Task: estimate the DFT (r2SCAN) result for PbHg4Te5 in Imm2.
Answer: volume 37.7 Å³ per atom

Q: What does r2SCAN+D4 give for ordered Cd0.5Zn0.5Te0.25S0.75 in Cm?
A: The volume is 24.2 Å³ per atom.

Task: estimate the DFT-PBEsol result for Ru2CO in I41/amd.
Answer: volume 10.5 Å³ per atom

Task: estimate the hybrid DFT (HSE06) result for 2H-YCuO2 (ε_[0001] = +1.6%, uniaxial).
Answer: volume 15.4 Å³ per atom

Q: What does DFT-PBEsol give for Sr2Au4ZnAgAl4 in C2/m (at 2 GPa)?
A: The volume is 20.0 Å³ per atom.

Task: estimate the hybrid DFT (HSE06) result for Mn2CoAl in F-43m (-1.5% equibiaxial strain in (110)) (remark: doubtful: the run may have ended in a false, metastable or unconverged electronic or spin state).
Answer: volume 12.9 Å³ per atom

Q: What does PET-OMat-S (machine-learned potential) give for quaternary Heusler CrFeCoGe in F-43m?
A: The volume is 11.6 Å³ per atom.

Q: What does HSE12s+SOC give for W2Ti2CuAl3 in P4mm?
A: The volume is 15.2 Å³ per atom.

Q: What does DFT (r2SCAN) give for Mg3TiAg4 in P4/mmm?
A: The volume is 17.8 Å³ per atom.

Task: estimate the DFT (r2SCAN) result for Al5PBi2Sb2 in R3m (+0.8% biaxial strain in the (0001) plane).
Answer: volume 28.9 Å³ per atom

Q: What does r2SCAN+rVV10 give for CaAuH3 in R3m?
A: The volume is 12.4 Å³ per atom.

Task: estimate the hybrid DFT (HSE06) result for Pt2CuAl in I4/mmm.
Answer: volume 13.8 Å³ per atom